Computed values

1. the reaction Co(tmeda)Cl2* + AlCl2* → Co(tmeda)Cl* + AlCl3* on Al/Co-terminated CoAl(110), tmeda: tetramethylethylenediamine: harmonic transition-state theory on rev-vdW-DF2 (remark: this method missed its lab check on barriers; a lower minimum than the products' lies just after the saddle; only an estimate, as no saddle converged) log10 of the reverse reaction rate per site in s⁻¹ at unit coverages and 300 °C 8.4
2. the reaction SiH2F* → SiHF* + H* on Si-terminated NbSi2(10-12): harmonic transition-state theory on r²SCAN+rVV10//rev-vdW-DF2 (remark: the same calculation in rev-vdW-DF2 missed its lab check on barriers; the surface itself rearranges; further bonds break past the saddle) log10 of the reverse reaction rate per site in s⁻¹ at unit coverages and 300 °C 8.5
3. the reaction Al(CH3)3Cl* + TiCpCl2* → Ti(CH3)CpCl2* + Al(CH3)2Cl* on Al-terminated γ-TiAl(110): harmonic transition-state theory on rev-vdW-DF2 (remark: this method missed its lab check on barriers; only an estimate, as no saddle converged) log10 of the reverse reaction rate per site in s⁻¹ at unit coverages and 300 °C 2.3
4. HCl(ads) → Cl(ads) + H(ads) on Mo(110) with 8.9 Cl atoms per nm² preadsorbed, slab area 1.12 × 10⁻¹⁴ cm² per cell: harmonic transition-state theory on r²SCAN+rVV10//rev-vdW-DF2 (remark: the same calculation in rev-vdW-DF2 missed its lab check on clean surfaces' barriers; the layer rearranges into a higher form than its reference, and a lower one may exist; the barrier may be too high, as the path starts above the reactants' lowest state) log10 of the reverse reaction rate per site in s⁻¹ at unit coverages and 300 °C 0.8
5. surface step SiI* + H* → HI* + Si* over Si-terminated MoSi2(112) (tetragonal phase): harmonic transition-state theory on RPBE//rev-vdW-DF2 (remark: only an estimate, as no saddle converged) log10 of the reverse reaction rate per site in s⁻¹ at unit coverages and 300 °C 10.8
6. SiH* → H* + Si* on Ni-terminated δ-Ni2Si(100) (b < a < c setting): harmonic transition-state theory on r²SCAN+rVV10//rev-vdW-DF2 (remark: the same calculation in rev-vdW-DF2 missed its lab check on barriers; the surface itself rearranges) log10 of the reverse reaction rate per site in s⁻¹ at unit coverages and 300 °C 12.2
7. HCl_ads → Cl_ads + H_ads on the (211) surface of rhodium: harmonic transition-state theory on RPBE//rev-vdW-DF2 (remark: no saddle, as the path falls straight to the products; a reactant or product has no intact minimum) log10 of the reverse reaction rate per site in s⁻¹ at unit coverages and 300 °C -1.9
8. bond-breaking step that turns adsorbed AlHCl into adsorbed AlH plus chlorine adatom on Al/Ir-terminated IrAl(110): harmonic transition-state theory on rev-vdW-DF2 (remark: this method missed its lab check on barriers) log10 of the reverse reaction rate per site in s⁻¹ at unit coverages and 300 °C 11.6
9. reaction Ta(N(CH3)2)5* → Ta(N(CH3)2)4* + N(CH3)2* on N-terminated ε-TaN(10-11): harmonic transition-state theory on r²SCAN+rVV10//rev-vdW-DF2 (remark: the same calculation in rev-vdW-DF2 missed its lab check on barriers; no saddle, as the path falls straight to the products) log10 of the reverse reaction rate per site in s⁻¹ at unit coverages and 300 °C -9.8, reactive sticking coefficient at 300 °C (log10) 0.0
10. H2O* + O* → 2 OH* on the Si-terminated TaSi2(10-12) surface: harmonic transition-state theory on rev-vdW-DF2 (remark: this method missed its lab check on barriers) log10 of the reverse reaction rate per site in s⁻¹ at unit coverages and 300 °C 9.7
11. the reaction SiIN(C(CH3)(NCH(CH3)2))(CH(CH3)2)* → iPr-amd* + SiI* on Ni/Si-terminated NiSi(111), iPr-amd: N,N'-diisopropylacetamidinate: harmonic transition-state theory on rev-vdW-DF2 (remark: this method missed its lab check on barriers; the saddle has no imaginary mode on a rigid slab; the saddle is mainly another motion than the bond's breaking) log10 of the reverse reaction rate per site in s⁻¹ at unit coverages and 300 °C 2.1
12. ligand loss from W((CH3)3CN)2* to give W((CH3)3CN)* and (CH3)3CN* on W(110): harmonic transition-state theory on optB88-vdW//rev-vdW-DF2 (remark: the same calculation in rev-vdW-DF2 missed its lab check on barriers; a bond is so stretched that an adsorbate may be little more than its pieces; a ligand is bound by another atom than usual; no saddle, and the path may rise further) log10 of the reverse reaction rate per site in s⁻¹ at unit coverages and 300 °C 1.4